DFT results

We ran optPBE-vdW on monoclinic Rb2InGaS4 (rubidium indium gallium sulfide) [P2/m] (remark: doubtful) and found that its hole effective mass mh* harmonically averaged over directions is 0.933 m₀.
We ran DFT-r2SCAN on GaAl4PSb4 [R3m] and found that its hole effective mass mh* harmonically averaged over directions is 0.189 m₀.
When orthorhombic Fr2CuAgTiTe4 [C222] is calculated with DFT-PBEsol, the hole effective mass mh* harmonically averaged over directions is 0.880 m₀, the Hill-averaged shear modulus GH is 14.16 GPa, the E_VRH is 35.47 GPa, the highest Γ-point phonon frequency of the simulation cell is 282.9 cm⁻¹, the enthalpy of mixing ΔH_mix from the C222 end members Fr2Cu2TiTe4 and Fr2Ag2TiTe4 is -0.091 meV/atom and the Poisson's ratio (Voigt–Reuss–Hill average) is 0.253.
We ran r2SCAN+D4 on tetragonal Ba2OPo [P4/nmm] and found that its hole effective mass mh* harmonically averaged over directions is 0.633 m₀.
We ran DFT (LDA) on triclinic HfS2BrCl [P1] and found that its hole effective mass mh* harmonically averaged over directions is 2.012 m₀.
We ran DFT-r2SCAN on orthorhombic Ba2Sr2SSe3 [Pmmm] and found that its hole effective mass mh* harmonically averaged over directions is 0.534 m₀, its highest Γ-point phonon frequency of the simulation cell is 213.5 cm⁻¹ and its enthalpy of mixing ΔH_mix from the Pmmm end members Ba4SSe3 and Sr4SSe3 is 26.53 meV/atom.
We ran r2SCAN+rVV10 on PbSn4O9 [C2] and found that its hole effective mass mh* harmonically averaged over directions is 1.924 m₀.
We ran rVV10 on tetragonal MgHgC4N4S4 [I-4] (remark: doubtful) and found that its hole effective mass mh* harmonically averaged over directions is 2.937 m₀.
We ran MS-PBEl on rhombohedral SrBi2Sc2O7 (strontium bismuth scandium oxide) [R32] and found that its hole effective mass mh* harmonically averaged over directions is 4.320 m₀.
We ran vdW-DF2 on monoclinic ScBr2Cl [C2/m] and found that its hole effective mass mh* harmonically averaged over directions is 1.235 m₀ and its highest Γ-point phonon frequency of the simulation cell is 298.2 cm⁻¹.
When monoclinic Cs2Al2As2S [C2/m] is calculated with DFT-r2SCAN, the hole effective mass mh* harmonically averaged over directions is 0.534 m₀.
We ran DFT-r2SCAN on tetragonal PbCd2Hg2Se5 (lead cadmium mercury selenide) [I-4m2] and found that its hole effective mass mh* harmonically averaged over directions is 0.221 m₀.
When Cd3Zn2Se3Te2 [Cm] is calculated with N12, the hole effective mass mh* harmonically averaged over directions is 0.450 m₀.
We ran TM on tetragonal AuAlS2 (gold aluminum sulfide) [I-42d] and found that its hole effective mass mh* harmonically averaged over directions is 0.719 m₀.
When orthorhombic In2Al2AsSb3 [Pmm2] is calculated with rev-vdW-DF2 (remark: doubtful: the gap is so narrow that the bands may be inverted), the hole effective mass mh* harmonically averaged over directions is 0.056 m₀.
We ran AM05 on triclinic GaPSSe3 [P1] and found that its hole effective mass mh* harmonically averaged over directions is 0.716 m₀, its Hill-averaged shear modulus GH is 14.19 GPa, its E_VRH is 34.87 GPa, its Poisson's ratio (Voigt–Reuss–Hill average) is 0.228 and its polycrystalline longitudinal sound velocity is 3.157 km/s.
We ran DFT-r2SCAN on monoclinic AgHg2AlSe2S2 [Cm] (remark: doubtful) and found that its hole effective mass mh* harmonically averaged over directions is 0.291 m₀.
We ran DFT-r2SCAN on monoclinic NaCd2InSe3S [Cm] and found that its hole effective mass mh* harmonically averaged over directions is 0.419 m₀.
We ran mBEEF on Ba2Mg2P2O [I4/mmm] (remark: doubtful) and found that its hole effective mass mh* harmonically averaged over directions is 0.874 m₀.
When monoclinic TiSiN2O [Cc] is calculated with DFT-r2SCAN (remark: doubtful), the hole effective mass mh* harmonically averaged over directions is 2.501 m₀.
We ran DFT-PBEsol on triclinic BiAsTa2O8 [P-1] and found that its hole effective mass mh* harmonically averaged over directions is 1.244 m₀, its Hill-averaged shear modulus GH is 51.13 GPa, its E_VRH is 125.7 GPa, its highest Γ-point phonon frequency of the simulation cell is 901.4 cm⁻¹, its Poisson's ratio (Voigt–Reuss–Hill average) is 0.229 and its polycrystalline longitudinal sound velocity is 4.235 km/s.
When CaMg2Te3 [Immm] is calculated with DFT-PBEsol, the hole effective mass mh* harmonically averaged over directions is 0.305 m₀, the Hill-averaged shear modulus GH is 27.74 GPa, the E_VRH is 69.32 GPa, the Poisson's ratio (Voigt–Reuss–Hill average) is 0.249 and the polycrystalline longitudinal sound velocity is 4.197 km/s.
When triclinic HgGaAlS3Se [P1] is calculated with MVS (remark: doubtful), the hole effective mass mh* harmonically averaged over directions is 0.592 m₀.
We ran optB88-vdW on trigonal HfTi2GeC4 [P3m1] (remark: doubtful) and found that its hole effective mass mh* harmonically averaged over directions is 1.596 m₀.